[r²SCAN ΔSCF on r²SCAN+rVV10 geometries] (101)-oriented α-cristobalite SiO2 with surface concentrations of 2.4 × 10¹⁴ OSi(CH3)3/cm² and 2.4 × 10¹⁴ OH/cm², C atom (in a molecule with no bond to the surface; bonded to H, C and N; 0.2 Å above the adsorbate-free surface's top heavy atom) of intact adsorbed imidazole, at a coverage of 0.61/nm² (remark: not checked against measurements; one of several forms of this termination): core-level C 1s binding-energy shift (relative to C bonded to H, C and N in gaseous imidazole, 1.37 and 1.37 Å from its heavy neighbours) = -0.44 eV, initial-state part of the C 1s shift (relative to C bonded to H, C and N in gaseous imidazole, 1.37 and 1.37 Å from its heavy neighbours) = 0.51 eV, final-state (screening) part of the C 1s shift (relative to C bonded to H, C and N in gaseous imidazole, 1.37 and 1.37 Å from its heavy neighbours) = -0.95 eV
[r²SCAN ΔSCF on r²SCAN+rVV10 geometries] HfO2(-111) (monoclinic, hydroxylated, 2.3 terminal OH nm⁻² + 2.3 bridging OH nm⁻²), C atom (in C5HF6O2; bonded to 3 F and C; one of 2 alike) of reacted hexafluoroacetylacetone (enol) (split into C5HF6O2 (on Hf) and H (on O)), at a coverage of 0.76/nm² (remark: not checked against measurements; other products may be lower): carbon 1s core-level shift relative to C bonded to 3 F and C in hexafluoroacetylacetone vapour, averaged over 2 such atoms = -1.39 eV, initial-state part of the C 1s shift (relative to C bonded to 3 F and C in gaseous Hhfac, a mean over 2 such atoms) = -0.31 eV, final-state (screening) part of the C 1s shift (relative to C bonded to 3 F and C in gaseous Hhfac, a mean over 2 such atoms) = -1.08 eV